Calculated properties

crystal, symmetry, system, method, remark, net magnetization [μB per atom]
AlNdSi2, "P-3m1, #164", +1.6% biaxial strain parallel to (0001), GAM, -, 0.95
Rh2USi2, "I4/mmm, #139", -, HSE06, -, 0.00
V2Pt3S4Se6, P3m1, +1.5% biaxial strain in the (0001) plane, rev-vdW-DF2, -, 0.17
FeMn3Sc2, "P63/mmc, #194", -, LDA, -, 0.19
Ni2Fe5Mn, "P4/mmm, #123", -, SOGGA, -, 2.10
Al3AgPr, "I4mm, #107", -, PBEsol, -, 0.44
Ni3Pu, "Pm-3m, #221", -, HSE12s, doubtful, 1.18
ZnCrSi4O10, P4/ncc, -, HSE06, -, 0.25
FeCu7, Fm-3m, -, HISS, not the ground state, 0.42
CoNiCu3, Imm2, -, r2SCAN, -, 0.48
BaTaIrO6, P312, -, LDA, -, 0.21
Cu5Co3, "P4/mmm, #123", -, r2SCAN, -, 0.67